PBE0 predicts that MgCd2HgTe4 (space group Pm) has a bulk modulus of 40 GPa. PBEsol+U predicts that Na<sub>6</sub>S<sub>2</sub>Se (space group I4/mmm) has a bulk modulus of 28 GPa. SevenNet-l3i5 (machine-learned potential) predicts that CaTl<sub>2</sub>Br<sub>4</sub> (space group C2/m) has a bulk modulus of 14 GPa. PET-MAD-S 1.6+D3(BJ) (machine-learned potential) predicts that NbSe2H (space group R3m) has a bulk modulus of 45 GPa. MACE-MPA-0 (machine-learned potential) gives Sr<sub>4</sub>CdO<sub>5</sub> (space group I4/mmm) a bulk modulus of 88 GPa. PBEsol gives BaSrPdAg (space group F-43m) a bulk modulus of 37 GPa. PBEsol predicts that ZrCu3S4 (space group P-43m) has a bulk modulus of 37 GPa. PBEsol predicts that YZr<sub>2</sub>Al (space group P4/mmm) has a bulk modulus of 84 GPa. PET-OMAD-S (machine-learned potential) gives CdZn<sub>6</sub>Te<sub>7</sub> (space group R3m) a bulk modulus of 47 GPa. PBEsol predicts that Sr<sub>3</sub>ZnN<sub>2</sub>O (space group P4/mmm) has a bulk modulus of 79 GPa. PBEsol gives KNaSb<sub>2</sub>O<sub>4</sub> (space group C2) a bulk modulus of 26 GPa. PBEsol predicts that Mg<sub>2</sub>GeTe<sub>4</sub> (space group I-42m) has a bulk modulus of 22 GPa. rVV10 gives TaNbCSe<sub>2</sub> (space group P3m1) a bulk modulus of 70 GPa. In the lab, BiVO4 (C2/c) shows a bulk modulus of 150 GPa. PET-OMAD-S (machine-learned potential) gives tetragonal scheelite BiVO<sub>4</sub> a bulk modulus of 131 GPa. HSE06+D3(BJ) gives InAlO<sub>3</sub> (space group C2/m) a bulk modulus of 154 GPa. PBEsol gives In5GaSb6 (space group P-4m2) a bulk modulus of 44 GPa. MACE-MPA-0 (machine-learned potential) predicts that TiFeCo<sub>3</sub>Au (space group R3m) has a bulk modulus of 193 GPa. PET-MAD-S 1.6 (machine-learned potential) predicts that FrCsAgGaF<sub>6</sub> (space group F-43m) has a bulk modulus of 48 GPa. PET-OMAD-S (machine-learned potential) predicts that RbKNa<sub>2</sub>MgZn<sub>3</sub>P<sub>4</sub> (space group Cm) has a bulk modulus of 29 GPa. AM05 predicts that NaHTe (space group P2<sub>1</sub>/m) has a bulk modulus of 14 GPa. rVV10 predicts that Ga<sub>2</sub>Se<sub>2</sub>S<sub>3</sub> (space group C2/m) has a bulk modulus of 26 GPa. PBEsol predicts that Ti<sub>3</sub>AlC<sub>2</sub>N<sub>2</sub> (space group P3m1) has a bulk modulus of 214 GPa. PBEsol gives HfZrN<sub>2</sub> (space group P-3m1) a bulk modulus of 272 GPa. PET-MAD-S 1.6 (machine-learned potential) gives B<sub>3</sub>N<sub>2</sub>P (space group I-4m2) a bulk modulus of 252 GPa.